Calculated properties

At the r2SCAN meta-GGA level, Mg5CdPb3 in P3m1 shows a crystal density of 5.87 g/cc, an energy relative to competing phases of 27 meV per atom, a crystal binding energy relative to isolated atoms of 2.13 eV per atom and a density of states at the Fermi level of 0.08 per eV per atom.